Q: What does r2SCAN give for nickel monophosphide/aluminum nitride (10-10)?
A: The interfacial energy γ is 2.10 J/m^2.

Task: estimate the r2SCAN result for amorphous SiO2/largely crystalline HfO2 with an oxide layer of 75% Al and 25% Ti (remark: a learned potential made the glass).
Answer: Vth change 0.167 V, Δt (thickness added to the stack) 2.098 angstrom and energy per cation relative to the crystalline oxide 0.366 eV

Task: estimate the r2SCAN+rVV10 result for Co2FeGa(110)/CoGa(110).
Answer: W_sep 4.76 J/m^2, shortest interfacial contact distance 2.42 angstrom and junction contact potential -0.28 eV

Task: estimate the r2SCAN result for Ge in place of Si at the interface of NiSi(001) on Si(001) (1.12×10¹⁴ per cm²) (remark: an idealized interface; this method failed its lab check).
Answer: ΦBn 0.66 eV and hole Schottky barrier height 0.12 eV

Q: What does r2SCAN+rVV10 with HSE06 band edges give for P6/mmm YSi2(11-20) on R-3m KErS2(0001) (remark: this method failed a lab check: a barrier's change between two metals on one substrate; 4f levels left out)?
A: The electron barrier height is 2.85 eV and the hole barrier height is 0.35 eV.

Q: What does r2SCAN give for the Tm0.9Ta0.1O1.6/gallium nitride interface (remark: a learned potential made the glass)?
A: The density ρ of the insulating film is 8.901 g/cc and the optical dielectric constant of the insulator is 3.773.

Q: What does r2SCAN+rVV10 give for TiRe(110)/hafnium disilicide (001)?
A: The W_sep is 4.14 J/m^2, the shortest interfacial contact distance is 2.37 angstrom and the junction contact potential is 0.34 eV.

Task: estimate the r2SCAN+rVV10 result for the dimolybdenum boride (101)–rhenium(0001) interface.
Answer: W_sep 5.13 J/m^2, work of adhesion (lesser of the work of separation and twice the metal surface energy) 5.13 J/m^2, contact angle θ 53 degrees and interface spacing 1.82 angstrom

Task: estimate the r2SCAN+rVV10 with HSE06 band edges result for CuPd(110) on Ti-ended PbTiO3(100) (tetragonal perovskite structure).
Answer: electron barrier height 1.19 eV

Q: What does HSE06 + SOC give for the zinc selenide/CdMgS (Cd fraction 0.0625) heterojunction, pseudomorphic on GaAs(001)?
A: The electron barrier from the first layer into the second layer is 0.443 eV, the hole barrier from the first layer into the second layer is 1.526 eV, the computed energy gap of the first layer is 2.318 eV and the computed energy gap of the second layer is 4.288 eV.

Q: What does r2SCAN+rVV10 with HSE06 band edges give for the lead sulfide (110)/indium oxyfluoride (101) interface?
A: The hole barrier from the film into the substrate is 2.70 eV.

Q: What does r2SCAN+rVV10 give for Cu3Au(111) on Ti-ended CaTiO3(010) (orthorhombic perovskite structure) (remark: this method failed a lab check: a work of adhesion's change between two substrates)?
A: The W_sep is 1.00 J/m^2, the work of adhesion (lesser of the work of separation and twice the metal surface energy) is 1.00 J/m^2 and the contact angle θ is 113 degrees.

Q: What does r2SCAN give for substitutional Sn on the Ge site at the GeO2/Ge(001) interface (1.55 x 10^14 cm^-2) (remark: energies inside the oxide are probably several eV too high; an idealized interface; this method failed its lab check)?
A: The substitutional impurity energy in the bulk of the germanium, referenced to the principal interfacial site is 0.08 eV, the energy for Ge-site substitution in the sixth atomic plane of Ge with respect to the main interfacial site is 0.06 eV, the E(Ge site, 3rd atomic layer of Ge) − E(main interface site) is 0.00 eV, the E_rel (substitutional, Ge atomic layer 2, main interface site = 0) is 0.11 eV, the energy on the substitutional site in the first atomic layer of Ge relative to the main interface site is 0.12 eV and the E(Ge site, bulk GeO2) − E(main interface site) is 0.63 eV.

Q: What does r2SCAN give for Y dopant on the interfacial Ti site of the TiSi(111)/Si(001) contact (1.12 x 10^14 cm^-2) (remark: an idealized interface; this method failed its lab check)?
A: The impurity segregation energy (interface minus bulk TiSi) is -1.52 eV and the change in n-type Schottky barrier height (doped − undoped) is 0.01 eV.

Task: estimate the HSE06 + SOC result for the Zn0.125Cd0.875S0.875Te0.125/InAsP (P fraction 0.875) heterojunction, pseudomorphic on InP(110) (remark: this method failed a lab check: barrier for electrons).
Answer: electron barrier from the first layer into the second layer 0.124 eV

Task: estimate the r2SCAN with HSE06 band edges result for largely disordered La3Ir on amorphous ZrO2 with 2 O/nm² between them (remark: a learned potential made the glass; doubtful).
Answer: hole barrier height 4.435 eV

Task: estimate the r2SCAN with HSE06 band edges result for hafnium oxide covered by largely disordered Al3Ru, with 4.5 O/nm² at the interface (remark: a learned potential made the glass; doubtful).
Answer: hole barrier height 4.258 eV

Task: estimate the r2SCAN+rVV10 result for the lanthanum hexaboride (111)–cadmium(0001) interface.
Answer: W_sep 1.02 J/m^2, work of adhesion (lesser of the work of separation and twice the metal surface energy) 0.92 J/m^2, contact angle θ 0 degrees and interface spacing 2.65 angstrom

Q: What does r2SCAN+rVV10 give for titanium carbide (100)/Pd3Sn(100)?
A: The W_sep is 2.66 J/m^2, the shortest interfacial contact distance is 2.11 angstrom and the junction contact potential is -0.47 eV.

Task: estimate the r2SCAN+rVV10 with HSE06 band edges result for F-43m AlAs(110) on Pm-3m Ca3PN(110).
Answer: hole barrier from the film into the substrate -1.49 eV and electron barrier from the substrate into the film -1.13 eV

Q: What does r2SCAN with HSE06 band edges give for CaMg2/β-Ga2O3(100) (remark: this method failed its lab check)?
A: The electron barrier height is 0.05 eV and the hole barrier height is 4.13 eV.

Task: estimate the r2SCAN+rVV10 with HSE06 band edges result for an antimony telluride/MgPSe3 heterobilayer.
Answer: electron barrier from the bottom layer into the top layer -0.886 eV

Task: estimate the r2SCAN+rVV10 result for HfPdSn(110)/trigonal silicon nitride (10-10).
Answer: W_sep 2.68 J/m^2, shortest interfacial contact distance 2.03 angstrom and interface dipole potential step ΔV -1.98 eV

Task: estimate the r2SCAN with HSE06 band edges result for hafnium silicate covered by Rh3Nb (remark: a learned potential made the glass; doubtful).
Answer: hole barrier height 4.258 eV

Task: estimate the r2SCAN+rVV10 result for the copper aluminum ditelluride (110)/cubic copper(I) iodide (110) interface (remark: not checked against measurements).
Answer: hole barrier from the film into the substrate 0.16 eV and electron barrier from the substrate into the film 0.19 eV

Task: estimate the r2SCAN+rVV10 result for NbBO4(110)/MgPdF6(11-20).
Answer: W_sep 0.89 J/m^2, shortest interfacial contact distance 1.87 angstrom and interface dipole potential step ΔV -0.17 eV

Task: estimate the r2SCAN+rVV10 with HSE06 band edges result for Al(001) on HfO2(100) (polar orthorhombic hafnia structure).
Answer: electron barrier height 1.47 eV
In the lab, Al on HfO2 shows a Schottky barrier for electrons of 2.3 eV (film, Al/HfO2/SiO2/Si stack, internal photoemission).

Q: What does HSE06 + SOC give for the InAsP (P fraction 0.0625)/InAsP (P fraction 0.8125) heterojunction, pseudomorphic on GaSb(110)?
A: The electron barrier from the first layer into the second layer is 0.182 eV, the hole barrier from the first layer into the second layer is 0.201 eV, the computed energy gap of the first layer is 0.290 eV and the computed energy gap of the second layer is 0.673 eV.

Q: What does r2SCAN+rVV10 give for CoGa3(100)/aluminum arsenide (100)?
A: The shortest interfacial contact distance is 2.33 angstrom and the interface dipole potential step ΔV is -0.30 eV.

Task: estimate the HSE06 result for Mo impurity on the Ni site at the interface between NiSi0.5Ge0.5(010) and Si0.5Ge0.5(001) (1.62 x 10^14 cm^-2) (remark: an idealized interface; the same calculation in r2SCAN failed its lab check).
Answer: impurity segregation energy (interface minus bulk NiSi0.5Ge0.5) -0.30 eV and change in n-type Schottky barrier height (doped − undoped) 0.04 eV

Task: estimate the r2SCAN+rVV10 result for TiPtSn(110)/zinc gallate (110).
Answer: W_sep 2.22 J/m^2, shortest interfacial contact distance 1.85 angstrom and interface dipole potential step ΔV -0.49 eV

Q: What does a dielectric-dependent hybrid + SOC give for Ba0.5Pb0.5TiO3/KNb0.75Sb0.25O3 on SrTiO3(001) (remark: this method failed a lab check: barrier for electrons)?
A: The electron barrier from the first layer into the second layer is -0.477 eV.